DFT results

| compound | space group | functional | remark | mean atomic volume [Å^3/atom] |
|---|---|---|---|---|
| Cs2TlVSe4 (cesium thallium vanadium selenide) | I-42m, #121 | HSE06 | - | 36.7 |
| Sn2Te2Se | R-3m, #166 | r2SCAN+rVV10 | - | 29.8 |
| HfPd5Cu2 | I4/mmm | PET-OMat-S (machine-learned potential) | - | 14.9 |
| intermetallic CaYPd4Al2 | P-6m2, #187 | SevenNet-0 (machine-learned potential) | - | 19.3 |
| NiAs-type AlP | - | r2SCAN | - | 15.9 |
| intermetallic HfZrIr4Zn2 | I-4m2, #119 | PBEsol | - | 15.3 |
| ordered Zr0.75Ti0.25Se2 | P-3m1, #164 | GFN1-xTB (tight binding) | doubtful: it relaxed to a cell whose proportions differ from the given one's by over 8% | 23.0 |
| Nb4Co4Si3Ge | P-43m | PBEsol | - | 14.5 |
| Ta4GaTe4S4 | F-43m, #216 | optB88-vdW | - | 25.4 |
| intermetallic HfCu2In | Fm-3m, #225 | r2SCAN | - | 16.0 |
| Y8FeSb3Te4 | R-3m, #166 | SevenNet-l3i5 (machine-learned potential) | - | 29.7 |
| intermetallic Au2AgIn2Sn | P-4m2, #115 | PBEsol | - | 22.6 |
| Zr2S3Se | Pmn21 | rVV10 | - | 24.2 |
| intermetallic RuIrCu | P4/nmm, #129 | MACE-MPA-0 (machine-learned potential) | - | 13.5 |
| ordered PtI0.75Br2.25 | P1, #1 | r2SCAN | - | 29.8 |
| intermetallic VNiGa2 | P4/mmm, #123 | MACE-MPA-0 (machine-learned potential) | - | 13.3 |